* Pd3 Pt1 Te4, (10-10)-oriented slab, slab thickness of about 7 Å: DFT (LDA) work function Φ 4.89 eV